Calculated properties

Calculations on CrS in P6₃/mmc with MS-PBEl (remark: not the ground state; doubtful) yield a mean carrier speed at the Fermi energy of 2.905 10⁵ m/s.
Calculations on LiCu₃ in Pm-3m (on the lattice of AuCu3) with GGA-PBEsol (remark: doubtful) yield a mean carrier speed at the Fermi energy of 7.842 10⁵ m/s.
Calculations on AsTe in Cmcm with r²SCAN+rVV10 (remark: doubtful) yield a mean carrier speed at the Fermi energy of 11.43 10⁵ m/s.
Calculations on Ni₃Ga in I4/mmm (+1.5% uniaxial strain along [110]) with r²SCAN+rVV10+SOC yield a mean carrier speed at the Fermi energy of 1.800 10⁵ m/s.